monoclinic Mn2Co5Ir13 (Cm, monoclinic) / DFT-r2SCAN / formation energy: -0.1 eV/atom
CsCl-type CaPd (Pm-3m) / DFT-r2SCAN / formation energy: -0.7 eV/atom
rhombohedral Rb2SrSb4O12 (R-3, rhombohedral) / r2SCAN+rVV10 / formation energy: -2.0 eV/atom
tetragonal LiAlS2 (I-42d, tetragonal) / DFT-r2SCAN / formation energy: -1.5 eV/atom
hexagonal Hf4In3C2 (P-6m2, hexagonal) / DFT-r2SCAN / formation energy: -0.7 eV/atom
Sc17RuTaMo2O36 (P1) / DFT-r2SCAN / formation energy: -3.4 eV/atom
monoclinic La12Ce4OTe31 (Cm, monoclinic) / DFT-r2SCAN / formation energy: -1.6 eV/atom
tetragonal Ti4V20W11Ag5 (P4/mmm, tetragonal) / DFT-PBEsol / formation energy: 0.0 eV/atom